{"compound": "a CuInP2S6-type monolayer of CuInP2S6", "system": "at -2% biaxial strain, relaxed from a polar start, dipole pointing up", "method": "PBEsol with spin-orbit coupling", "remark": "not checked against measurements", "theoretical electronic band gap [eV]": 1.79}
{"compound": "ordered Ge0.25Si0.75", "space_group": "P-4m2", "system": "interstitial H atom (H_i), alloy with an ordered atomic arrangement", "method": "r2SCAN with HSE06 band edges", "remark": "a lower state may be missing; this method missed its lab check", "(+/-) transition level above the valence band [eV]": 0.59, "(+/-) transition level below the conduction band [eV]": 0.33}
{"compound": "Mo(C6H6)(CO) adsorbed on Mo(110)", "method": "rev-vdW-DF2", "remark": "close to its periodic image, so may depend on the cell's size", "shortest adsorbate-surface Mo-Mo bond length [Å]": 2.43, "nearest-neighbour C_ads–Mo_surf distance [Å]": 2.13, "nearest-neighbour O_ads–Mo_surf distance [Å]": 2.10, "longest intra-adsorbate C-C bond length [Å]": 1.48, "max. Mo-C bond length (adsorbate) [Å]": 2.43, "Mo–H bond distance in the adsorbate [Å]": 2.09}
{"compound": "amorphous phase of In-Ga-Zn-O with 2:1:2 cation stoichiometry", "system": "O atom (bonded to 1 In, 1 Ga and 1 Zn; 3.04 Å from the defect) at an O vacancy holding one H (charge +1; as H on metal; the missing O was bonded to 2 In, 1 Ga and 1 Zn; nearest metals Zn at 1.9 Å, In at 2.2 Å, Ga at 2.4 Å, In at 2.6 Å and Zn at 3.1 Å)", "method": "HSE06 on r2SCAN geometries", "remark": "such values missed their lab check; a learned potential made the glass; the sign means little, as η is near 1", "C_Q(¹⁷O) [MHz]": 4.35}
{"compound": "IGZO", "space_group": "P2/m", "system": "O interstitial (O_i), cation-ordered structure, total magnetic moment 0 μB for q = +2 and 1 μB for q = +1", "method": "HISS", "remark": "one vibration describes it poorly; such values missed their lab check", "effective mode energy in charge state +2, one-dimensional +2/+1 configuration coordinate [meV]": 47, "effective mode energy in charge state +1, one-dimensional +2/+1 configuration coordinate [meV]": 30}
{"compound": "second intermediate in the aqueous cleavage of the Ge-Ge bond of GeF3-GeH3 (a cluster model of germanium) by F⁻", "system": "3 further explicit waters, etchant at 1 mol/L, associative path; at this point: adduct", "method": "B3LYP-D4/C-PCM", "Ge–Ge_LG distance (LG: leaving group) [Å]": 2.453, "new Ge–O bond length [Å]": 2.183, "bond angle between the newly attached and departing groups [degrees]": 91}
{"compound": "anatase TiO2 with 4 Al for Ti and 4 Ta for Ti in 8 formula units", "system": "lowest arrangement found, stress-free, space group P2/c, the ideal anatase cell's axes a ≤ b", "method": "r2SCAN+rVV10", "remark": "not checked against measurements", "cell parameter a [Å]": 3.763, "unit-cell edge length b [Å]": 3.763, "unit-cell edge length c [Å]": 9.574, "V_f.u. [Å^3]": 33.90, "greatest deviation of any interaxial angle from 90° [degrees]": 0.2}
{"compound": "HfO2/SiO2 bilayer on (001) silicon", "system": "interstitial H (charge -1; 0.4 Å into the Si from the Si/SiO2 interface at the channel's upper face; nearest its centre are H at 0.0 Å, Si at 1.6 Å and O at 2.3 Å) in a stack", "method": "PBEsol on HSE06 geometries", "remark": "atoms' shifts narrowly missed their lab check; one small model of the interface", "defect-induced initial-state ΔE_B(Si 2p) for one atom at a distance of 3.6 Å from the defect center [eV]": -0.29, "defect-induced initial-state ΔE_B(O 1s) for one atom at a distance of 3.7 Å from the defect center [eV]": -0.35, "defect-induced initial-state ΔE_B(Si 2p) for one atom at a distance of 4.0 Å from the defect center [eV]": -0.26, "defect-induced initial-state ΔE_B(O 1s) for one atom at a distance of 4.2 Å from the defect center [eV]": -0.18}
{"compound": "one Bi atom on suspended single-layer 1H-MoTe2 with two vertically aligned Te vacancies, one per face", "system": "adsorption site, 61-atom periodic sheet", "method": "r2SCAN+rVV10", "highest occupied eigenvalue aligned to the electrostatic vacuum potential on the atom's side [eV]": -4.89, "E_LUMO − E_vac (atom side) [eV]": -4.62}
{"compound": "(Al + F)-doped rutile TiO2 (8-f.u. cell, 1 Ti replaced with Al, 1 O replaced with F)", "system": "most stable configuration found, (101)-oriented film pseudomorphic on MoO2, P1 symmetry, axes of the ideal rutile cell", "method": "r2SCAN+rVV10", "remark": "this method missed its lab check; functionals disagree on how polar it is; for one orientation of the dopants; the cell is polar, so this may be a frozen ferroelectric's response; r2SCAN+rVV10 missed a lab check of how strain shifts anatase's soft mode; undoped rutile TiO2 comes out much too soft", "soft phonon frequency for polarization along a [cm⁻¹]": 61, "soft-mode wavenumber along b [cm⁻¹]": 61, "polar soft-mode frequency ω_SM along c [cm⁻¹]": 81, "soft-mode dielectric strength normalised to the sum over all polar phonons (E ∥ a)": 0.11, "b-axis soft-mode contribution normalized to the b-axis ionic dielectric constant": 0.69, "fractional soft-mode contribution to ε_ion along c": 0.44}
{"compound": "oxygen vacancy (V_O) in amorphous indium gallium zinc oxide with In:Ga:Zn = 1:1:2", "system": "model 4 (162 atoms/cell)", "method": "DD-PBE0 + transition-state theory with r2SCAN prefactors", "remark": "a learned potential made the glass; not checked against measurements; corrected for the glass's own relaxation", "log₁₀(D / cm² s⁻¹) in charge state +2 at 100 °C": -15.8, "log₁₀(D / cm² s⁻¹) in charge state +2 at 200 °C": -13.0, "log₁₀(D / cm² s⁻¹) in charge state +2 at 300 °C": -11.2, "log₁₀(D / cm² s⁻¹) in charge state +2 at 400 °C": -10.0}
{"compound": "polar orthorhombic ZrO2 (space group Pca2_1) with 12.5% of the cations replaced by Ta and 6.25% of the anions replaced by N", "system": "fully relaxed at zero stress, one Zr28Ta4O60N4 special quasirandom structure, uniform switching path that exchanges the polar and spacer layers", "method": "DFT (PBEsol)", "remark": "not checked against measurements", "relative energy of the reversed state (initial state = 0, dopants not redistributed) [meV per formula unit]": 35.4, "P_s = ΔP/2 along the c axis [μC/cm2]": 56.5}
{"compound": "wurtzite gallium nitride", "space_group": "P63mc", "system": "nitrogen–gallium divacancy (Va_N–Va_Ga), charge -1, spin 1/2, about C1 symmetry, nucleus: N with 4 Ga at 1.95 to 1.96 Å, 2.98 Å from the atom with the most spin", "method": "DD-PBE0 on HSE06 geometries", "isotropic part of the nitrogen-14 hyperfine tensor [MHz]": 4.42, "nitrogen-14 anisotropic hyperfine parameter (A∥ − a)/2 [MHz]": 2.18, "quadrupolar coupling constant C_Q for nitrogen-14 [MHz]": -0.09, "N↑ − N↓ in the atom's Voronoi cell [electrons]": 0.038}
{"compound": "vacuum-separated ZrO2 (100) slab containing 4 cation planes and constructed from the nonpolar orthorhombic structure (space group Pbcn)", "system": "indices in the a, b, c = 5.0, 5.6, 5.2 Å setting, adsorbate-free", "method": "LDA on r2SCAN+rVV10 geometries", "remark": "not checked against measurements", "bulk energy of the parent phase with respect to monoclinic P21/c bulk [meV per cation]": 198.1}
{"compound": "Cu2O(100) with 5.6×10¹⁴ cm⁻² bridging OH (copper native oxide model)", "system": "reaction O-H* + MoCl5 → O-MoCl4* + HCl at a full inhibitor layer of (dimethylamino)trimethylsilane (bound by SiMe3(NMe2) + H* → SiC3H9* + C2H7N; 2.8 per nm²), surface cell area 1.43 nm², p = 10 Pa", "method": "transition-state theory on rev-vdW-DF2//r2SCAN+rVV10", "remark": "not checked against measurements; an unconfirmed saddle; its electronic state is in doubt; the adsorbed precursor is ionized, so this holds only at about one per cell; with estimated vibrations", "Arrhenius activation energy E_a with the adsorbed state as initial state, T = 400 °C [eV]": 2.26, "common logarithm of the forward reaction rate coefficient (per second, from the adsorbed state) at 400 °C": -4.3}
{"compound": "the reaction CH3CHCH2* → CH3CCH2* + H* on N-terminated ε-TaN(10-11)", "method": "RPBE//rev-vdW-DF2", "remark": "not checked against measurements", "ΔE of reaction with adsorbates at infinite separation [eV]": -0.40}
{"compound": "reaction HCl + Si(OH)3(NHSiH3) → SiH3(NH2) + SiCl(OH)3 in aqueous solution", "system": "1 M undissociated species in pure water, implicit solvent only", "method": "PBE0-D3(BJ)/SMD//B3LYP-D4", "remark": "checked against only a few measurements", "Gibbs free energy of reaction at 25 °C [kJ/mol]": -30.5}
{"compound": "the gas-phase dissociative ionization e⁻ + Rh(CO)(CNMe) → Rh(CNMe)⁺ + CO + 2 e⁻", "system": "CNMe: methyl isocyanide", "method": "B2GP-PLYP-D3(BJ)//ωB97X-D3(BJ)", "remark": "not checked against measurements", "thermodynamic energy threshold E_thr at 0 K [eV]": 8.63}
{"compound": "W(110) (clean surface)", "system": "C atom (in C6H5S; bonded to H and 2 C, and to 2 W of the surface) of reacted PhSH (split into C6H5S (on W) and H (on W)), coverage 0.88 × 10¹⁴ cm⁻²", "method": "r2SCAN ΔSCF on r2SCAN+rVV10 geometries", "remark": "its lab check passed, but had no case like this; other products may be lower", "E_B(C 1s) (E_F = 0, calibrated to one experimental line) [eV]": 284.62}
{"compound": "copper", "space_group": "Fm-3m", "system": "Ge substituting for Cu at the unstable stacking fault for 1/2[1-10] slip on (110)", "method": "DFT (r2SCAN)", "Bader charge of Ge at the site nearest the fault plane [e]": -0.01, "d_NN(Ge), site closest to fault plane [Å]": 2.343, "Q_Bader(Ge), far from the fault [e]": -0.04, "Ge nearest-neighbour distance far from the fault plane [Å]": 2.551, "V_rel (far from the fault) [Å^3]": 3.5}
{"compound": "bromellite (beryllium oxide)", "system": "vanadium-on-Be substitution", "method": "r2SCAN with HSE06 band edges", "remark": "less sure for a partly filled d or f shell; the host's gap may be too narrow; this method missed its lab check", "(-/2-) double acceptor level above the valence band [eV]": 8.75, "(-/2-) double acceptor level below the conduction band [eV]": 0.81}
{"compound": "gaseous TiI4⁻", "system": "doublet, anion of: titanium tetraiodide", "method": "ωB97X-D3(BJ)", "Ti–I distance (center to ligand) [Å]": 2.604, "minimum I-Ti-I angle [degrees]": 107, "∠(I–Ti–I)_max [degrees]": 111}
{"compound": "O* on GaAs(110) (1 OH per top-layer Ga, 1 H per top-layer As)", "system": "coverage of 0.74 × 10¹⁴ cm⁻²", "method": "RPBE-D3//r2SCAN+rVV10", "remark": "not checked against measurements; the surface is metastable, as it has a lower form; at best metastable, as a reacted form is lower in r2SCAN+rVV10; a bond of the surface opens", "adsorption energy (negative if bound) [eV]": -4.16, "adsorption energy per half O2 molecule consumed, free O2 as reference [eV]": -1.27}
{"compound": "NCO⁻ loss from VCl3(NCO)⁻ to form VCl3 in the gas phase", "method": "ωB97M-V//ωB97X-D3(BJ)", "remark": "not checked against measurements; far from the other functionals", "D(0 K) [eV]": 3.79}
{"compound": "gas-phase reaction LaCp2(OH) → LaCp2 + OH", "method": "ωB97M-V//PBE0-D3(BJ)", "remark": "not checked against measurements", "bond dissociation enthalpy at 298 K [kJ/mol]": 529.0, "free energy change ΔG for the reaction at 298 K, 1 bar [kJ/mol]": 494, "free energy change ΔG for the reaction at 500 K, 1 bar [kJ/mol]": 469, "free energy change ΔG for the reaction at 700 K, 1 bar [kJ/mol]": 444}
{"compound": "wurtzite Zn0.67Mg0.33O doped with 8.33% Ca on the cation sites", "system": "zero stress, one Zn28Mg16Ca4O48 special quasirandom structure (SQS)", "method": "DFT (r2SCAN)", "remark": "not checked against measurements", "k_t² [%]": 16.3}
{"compound": "silicon", "space_group": "Fd-3m", "system": "Si-site In impurity at the 90-degree Shockley partial dislocation, Burgers vector 1/6⟨112⟩, line along ⟨110⟩, glide plane (111), core structure: glide set, with the double-period reconstruction, one defect per 15.4 Å of line", "method": "DFT (r2SCAN)", "remark": "this method missed its lab check", "defect–dislocation interaction energy at defect charge q = -1, with attraction counted as positive [eV]": 0.75, "defect–dislocation interaction energy at defect charge q = 0, with attraction counted as positive [eV]": 0.69}
{"compound": "(100)-oriented 180° domain boundary in polar orthorhombic Hf0.5Zr0.5O2, space group Pca2_1", "system": "with the tetragonal pattern reversed and the polar layers in register, cations ordered in planes that alternate along c", "method": "HSE06 on r2SCAN+rVV10 geometries", "remark": "not checked against measurements", "σ_DW [mJ/m²]": 313.1, "wall-migration barrier for the entire wall advancing one step, each O staying in its own cation tetrahedron [mJ/m²]": 873.4}
{"compound": "an isolated pair of neutral Mn atoms", "system": "lowest electronic state found", "method": "scalar-relativistic r2SCAN", "highest occupied orbital eigenvalue ε_H at 1.1 Å [eV]": -3.02, "highest occupied orbital eigenvalue ε_H at 1.2 Å [eV]": -2.81, "highest occupied orbital eigenvalue ε_H at 1.3 Å [eV]": -2.64, "highest occupied orbital eigenvalue ε_H at 1.4 Å [eV]": -2.91, "highest occupied orbital eigenvalue ε_H at 1.5 Å [eV]": -3.08, "highest occupied orbital eigenvalue ε_H at 1.6 Å [eV]": -2.81}
{"compound": "amorphous phase of In-Ga-Zn-O with 1:3:2 cation stoichiometry", "system": "O atom (bonded to 1 In, 1 Ga and 1 Zn at 1.84 to 2.07 Å), quenched structure 4, no defects", "method": "r2SCAN with semicore states", "remark": "such values missed their lab check; a learned potential made the glass", "C_Q(¹⁷O) [MHz]": 5.00}
{"compound": "gas-phase dissociative ionization e⁻ + Si2H5(NiPr2) → SiH3SiH2NCH(CH3)2⁺ (rearranged) + iPr + 2 e⁻", "system": "parent molecule: (diisopropylamino)disilane", "method": "ωB97M-V//ωB97X-D3(BJ)", "remark": "not checked against measurements", "thermodynamic energy threshold E_thr at 0 K [eV]": 7.99}
{"compound": "platinum silicide", "space_group": "Pnma", "system": "shear displacement by [010] across the (101) plane, cut between planes with d = 1.53 Å, axes chosen so that c > a > b", "method": "PBEsol on r2SCAN geometries", "remark": "not checked against measurements", "unstable stacking energy, atoms relaxed laterally as well as along the fault normal [mJ/m²]": 689}